MgHg4Se4Te [I-4m2, No. 119] (+1.2% (001) biaxial strain) was studied in DFT-r2SCAN, where its lowest ω_opt(Γ) (< 0 if imaginary) equals 11.86 cm^-1.